trigonal lutetium indium gallium nitride (LuIn6GaN8) in P3m1 by PET-OMAD-S (machine-learned potential) => second-order elastic constant C44 44.66 GPa, Hill-averaged Poisson ratio 0.331, polycrystalline P-wave velocity 5.311 km s⁻¹, v_t (polycrystal) 2.667 km s⁻¹, Debye temperature from elastic constants 360.4 K